With r²SCAN, we obtain for half-Heusler MnCoSb (F-43m) (remark: metallic, and in good metals electrons carry most of the heat) a B/G of 1.68, a longitudinal sound velocity vL of 4.85 km s⁻¹, a speed of sound (transverse waves) of 2.79 km s⁻¹, a Debye sound velocity vD of 3.10 km s⁻¹, a Debye temperature of 361 K and a theoretical minimum κL of 0.89 W/(m K).

With r²SCAN, we obtain for Zr2TiPd intermetallic (P4/mmm) (remark: metallic, and in good metals electrons carry most of the heat) a B/G of 3.14, a longitudinal sound velocity vL of 4.79 km s⁻¹, a speed of sound (transverse waves) of 2.27 km s⁻¹, a Debye sound velocity vD of 2.55 km s⁻¹, a Debye temperature of 283 K and a theoretical minimum κL of 0.72 W/(m K).

With r²SCAN, we obtain for the calcium zirconium nitride CaZrN2 (R-3m) a B/G of 1.31, a longitudinal sound velocity vL of 8.42 km s⁻¹, a speed of sound (transverse waves) of 5.18 km s⁻¹, a Debye sound velocity vD of 5.71 km s⁻¹, a Debye temperature of 718 K and a theoretical minimum κL of 1.9 W/(m K).

Calculations on La6CTe5 (C2/m) with r²SCAN+rVV10 (remark: metallic, and in good metals electrons carry most of the heat) yield a B/G of 1.99, a longitudinal sound velocity vL of 3.94 km s⁻¹, a speed of sound (transverse waves) of 2.16 km s⁻¹, a Debye sound velocity vD of 2.41 km s⁻¹, a Debye temperature of 227 K and a theoretical minimum κL of 0.46 W/(m K).

Calculations on LuAl intermetallic (Pbcm) with r²SCAN (remark: metallic, and in good metals electrons carry most of the heat) yield a B/G of 1.45, a longitudinal sound velocity vL of 4.28 km s⁻¹, a speed of sound (transverse waves) of 2.57 km s⁻¹, a Debye sound velocity vD of 2.84 km s⁻¹, a Debye temperature of 303 K and a theoretical minimum κL of 0.67 W/(m K).

With r²SCAN, we obtain for La4C2F5 (Immm) (remark: metallic, and in good metals electrons carry most of the heat) a B/G of 2.20, a longitudinal sound velocity vL of 4.29 km s⁻¹, a speed of sound (transverse waves) of 2.28 km s⁻¹, a Debye sound velocity vD of 2.55 km s⁻¹, a Debye temperature of 286 K and a theoretical minimum κL of 0.70 W/(m K).

With r²SCAN, we obtain for the magnesium boride MgB7 (Imma) a B/G of 0.98, a longitudinal sound velocity vL of 13.1 km s⁻¹, a speed of sound (transverse waves) of 8.59 km s⁻¹, a Debye sound velocity vD of 9.41 km s⁻¹, a Debye temperature of 1408 K and a theoretical minimum κL of 4.3 W/(m K).

With r²SCAN+U, we obtain for lithiophilite (LiMnPO4) a B/G of 1.98, a longitudinal sound velocity vL of 6.66 km s⁻¹, a speed of sound (transverse waves) of 3.66 km s⁻¹, a Debye sound velocity vD of 4.07 km s⁻¹, a Debye temperature of 549 K and a theoretical minimum κL of 1.6 W/(m K).

With r²SCAN, we obtain for Sr6PdAu5 intermetallic (Cmmm) (remark: metallic, and in good metals electrons carry most of the heat) a B/G of 2.27, a longitudinal sound velocity vL of 2.92 km s⁻¹, a speed of sound (transverse waves) of 1.54 km s⁻¹, a Debye sound velocity vD of 1.72 km s⁻¹, a Debye temperature of 170 K and a theoretical minimum κL of 0.37 W/(m K).

Calculations on TiMn2Rh3 intermetallic (P4/mmm) with r²SCAN (remark: metallic, and in good metals electrons carry most of the heat) yield a B/G of 2.11, a longitudinal sound velocity vL of 5.79 km s⁻¹, a speed of sound (transverse waves) of 3.12 km s⁻¹, a Debye sound velocity vD of 3.48 km s⁻¹, a Debye temperature of 427 K and a theoretical minimum κL of 1.1 W/(m K).

With r²SCAN, we obtain for CaPt2AlSn (P4/nmm) (remark: metallic, and in good metals electrons carry most of the heat) a B/G of 5.49, a longitudinal sound velocity vL of 3.62 km s⁻¹, a speed of sound (transverse waves) of 1.39 km s⁻¹, a Debye sound velocity vD of 1.57 km s⁻¹, a Debye temperature of 172 K and a theoretical minimum κL of 0.48 W/(m K).

With r²SCAN, we obtain for La3Au4In4 intermetallic (Immm) (remark: metallic, and in good metals electrons carry most of the heat) a B/G of 2.86, a longitudinal sound velocity vL of 3.42 km s⁻¹, a speed of sound (transverse waves) of 1.67 km s⁻¹, a Debye sound velocity vD of 1.87 km s⁻¹, a Debye temperature of 192 K and a theoretical minimum κL of 0.44 W/(m K).